Calculated properties

With r²SCAN+rVV10, we obtain for TaTiMo2Si4 (Pm) (remark: doubtful: it includes the strain energy of another functional's geometry) an E_form of -0.45 eV atom⁻¹. With r²SCAN, we obtain for In3GaNAs3 (Cm) an E_form of -0.14 eV atom⁻¹. With optPBE-vdW, we obtain for Ti₃InB (Pm3̄m) an E_form of -0.39 eV atom⁻¹. Calculations on TiNi₂P₂ (I4/mmm) with GGA-PBEsol yield an E_form of -0.79 eV atom⁻¹. Calculations on Ba₄B₂O₆BrCl (P3m1) with optB88-vdW (remark: doubtful: it includes the strain energy of another functional's geometry) yield an E_form of -3.06 eV atom⁻¹. With LAK, we obtain for CuPbSb (P213) (remark: doubtful: it includes the strain energy of another functional's geometry) an E_form of 0.19 eV atom⁻¹. Calculations on ZrTi₂CuIn₂ (I4/mmm) with r²SCAN+SOC yield an E_form of -0.22 eV atom⁻¹. Calculations on YSc₂Al₂N₅ (Cm) with LDA (remark: doubtful: it includes the strain energy of another functional's geometry) yield an E_form of -1.88 eV atom⁻¹. With HSE, we obtain for CaAlGeH (P3m1) an E_form of -0.50 eV atom⁻¹. With WC, we obtain for KInCl₃ (R3) an E_form of -1.44 eV atom⁻¹. Calculations on RbKNaTaSe₄ (I4̄) with GGA-PBEsol yield an E_form of -1.01 eV atom⁻¹. With SCAN, we obtain for Ti₃Ta₃Si₄ (Amm2) (remark: doubtful: it includes the strain energy of another functional's geometry) an E_form of -0.72 eV atom⁻¹. With optB88-vdW, we obtain for MgLaRh₄ (F4̄3m) (remark: doubtful: it includes the strain energy of another functional's geometry) an E_form of -0.48 eV atom⁻¹. Calculations on AuP2 (P21/c) with r²SCAN yield an E_form of -0.06 eV atom⁻¹. With PET-MAD-S 1.6+D3(BJ) (machine-learned potential), we obtain for ordered BCl₀.₅Br₂.₅ (Pm) an E_form of -0.85 eV atom⁻¹. With GGA-PBEsol, we obtain for CsRbSiH₆ (F4̄3m) an E_form of -0.24 eV atom⁻¹. Calculations on TlInSeI6 (I-4) with PET-MAD-S 1.6 (machine-learned potential) yield an E_form of -0.43 eV atom⁻¹. Calculations on HfZrNb₂Si₂ (I4mm) with LDA yield an E_form of -0.77 eV atom⁻¹. With vdW-DF-cx, we obtain for RbTl₂NbSe₄ (I4̄2m) an E_form of -0.83 eV atom⁻¹. With r²SCAN, we obtain for Na₂CaPbCl₆ (R3) an E_form of -2.07 eV atom⁻¹. Calculations on Au₃Zn (P4/mmm) with r²SCAN yield an E_form of -0.12 eV atom⁻¹. With vdW-DF, we obtain for Y2LuF3Br6 (C2/m) an E_form of -2.98 eV atom⁻¹. With LDA, we obtain for NbAu2Ag (P4/mmm) an E_form of -0.14 eV atom⁻¹. With GGA-PBEsol, we obtain for PbReF₆ (R3̄) an E_form of -2.14 eV atom⁻¹. With GGA-PBEsol, we obtain for Sr2ScNbO6 (Fm-3m) an E_form of -3.22 eV atom⁻¹. Calculations on BaYS₂F (P4/mmm) with HSE (remark: doubtful: it includes the strain energy of another functional's geometry) yield an E_form of -2.86 eV atom⁻¹. Calculations on ZnAl6SnN8 (P-42m) with PET-OMat-S (machine-learned potential) yield an E_form of -1.04 eV atom⁻¹. Calculations on Zn₇S₂Se₃Te₂ (R3m) with r²SCAN+rVV10 yield an E_form of -0.75 eV atom⁻¹. With HSE, we obtain for ZrCu4Sn (F-43m) an E_form of -0.05 eV atom⁻¹. With SevenNet-0 (machine-learned potential), we obtain for Hf₄AlP (I422) an E_form of -0.66 eV atom⁻¹. Calculations on VInSbF₆ (P3) with r²SCAN yield an E_form of -2.45 eV atom⁻¹. With rSCAN, we obtain for BaSiCl₅F (I4mm) (remark: doubtful: it includes the strain energy of another functional's geometry) an E_form of -2.03 eV atom⁻¹.